Computed values

CI₄ (I-42m)
functional: TASK
calculated bandgap: 1.83 eV

C6H6N2OS2 (P21), at 1 GPa
functional: HSE06+D3(BJ)
calculated bandgap: 2.67 eV

fluorite-type SiO2 (Fm-3m)
functional: evGW0@r2SCAN
calculated bandgap: 3.74 eV
measured: SiO2 (amorphous): band gap 8.9 eV (approximate)

Sr₃VN₃ (Cmcm)
functional: BLYP
calculated bandgap: 0.78 eV

CsClF₂ (R-3m)
functional: HSE06 hybrid DFT
remark: doubtful: it relaxed to a cell whose proportions differ from the given one's by over 8%
calculated bandgap: 5.62 eV

BaPbZr2O6 (Amm2), on the lattice of BaPbTi2O6
functional: PBEsol0
calculated bandgap: 5.31 eV

Li₅Ir₆Al (Immm), constrained to the Mg₅Ir₆Al lattice
functional: N12
calculated bandgap: 0.00 eV

rocksalt BaO (Fm-3m), applied [001]–[110] shear of +4.5%
functional: DFT (PBEsol)
calculated bandgap: 1.88 eV
measured: unstrained BaO (Fm-3m): band gap 3.9 eV

Ta₆Al₇ (R-3m), -1% [11-20] uniaxial strain
functional: DFT-LDA
calculated bandgap: 0.00 eV

GeSc₄Se₇ (P-3m1), +2.25% strain along [11-20], no Poisson relaxation
functional: HSE06 hybrid DFT
calculated bandgap: 1.73 eV

VTe₂ (P6₃mc), (0001) plane strained biaxially by +2.25%
functional: HSE06 hybrid DFT
calculated bandgap: 0.00 eV

Cu₃Pd₃In₂SnSb (Pm), (001) plane strained biaxially by +1%
functional: DFT (PBEsol)
calculated bandgap: 0.00 eV